DFT results

- reaction Al(CH3CH(CH2)CH3)(hfac)* → Al(CH3CH(CH2)CH3)* + hfac* on Al-terminated θ-CuAl2(001), hfac: hexafluoroacetylacetonate: harmonic transition-state theory on r2SCAN+rVV10//rev-vdW-DF2 (remark: the same calculation in rev-vdW-DF2 missed its lab check on barriers; the barrier may be too low, as DFT didn't follow the whole path) log10(k_1/s⁻¹), forward step, T = 200 °C -1.7, log10(k_1/s⁻¹), forward step, T = 300 °C 1.0, log10(k_1/s⁻¹), forward step, T = 400 °C 2.9
- non-crystalline SiO2 with 4.1 surface OH groups per square nanometer, bis(ethylcyclopentadienyl)ruthenium adsorbed on a full inhibitor layer of HCOOH (bound by HCOOH + OH* → CHO2* + H2O; 4.1 per nm²), cell footprint 1.45 nm², gas pressure set to 10 Pa: transition-state theory on rev-vdW-DF2//r2SCAN+rVV10 (remark: not checked against measurements; one patch of a glass that a learned potential made; the slab has a lower form; with estimated vibrations) log₁₀ of the equilibrium fractional surface coverage of the undissociated molecule at 250 °C, reactions excluded -8.2